{"formula": "BiMnCr2O8", "sg": "Cmmm", "xc": "r2SCAN+U", "net moment [μB per atom]": 0.17}
{"formula": "Zr5FeZn4", "sg": "P4/mmm", "xc": "r2SCAN", "net moment [μB per atom]": 0.00}
{"formula": "Na2(HF2)F2", "sg": "P2/m", "xc": "r2SCAN", "net moment [μB per atom]": 0.14}
{"formula": "Fe2Co4GaSi", "sg": "R-3m", "xc": "r2SCAN", "net moment [μB per atom]": 1.38}
{"formula": "KReH2Cl8", "sg": "P-1", "xc": "r2SCAN+rVV10", "net moment [μB per atom]": 0.00}
{"formula": "AgPdAsO6", "sg": "P-31c", "xc": "r2SCAN", "net moment [μB per atom]": 0.00}
{"formula": "CrPa4O10", "sg": "P-1", "xc": "r2SCAN", "net moment [μB per atom]": 0.13}
{"formula": "BaCo2Ga2", "sg": "Fddd", "xc": "r2SCAN", "net moment [μB per atom]": 0.00}
{"formula": "K2Au2UTe4", "sg": "C2/m", "xc": "r2SCAN+rVV10", "net moment [μB per atom]": 0.00}
{"formula": "LiTlMnBr6", "sg": "P312", "xc": "r2SCAN+U+rVV10", "net moment [μB per atom]": 0.00}
{"formula": "LaMnSb3", "sg": "Pbcm", "xc": "r2SCAN+rVV10", "net moment [μB per atom]": 0.65}
{"formula": "YPd6O8", "sg": "Fm-3m", "xc": "r2SCAN", "net moment [μB per atom]": 0.05}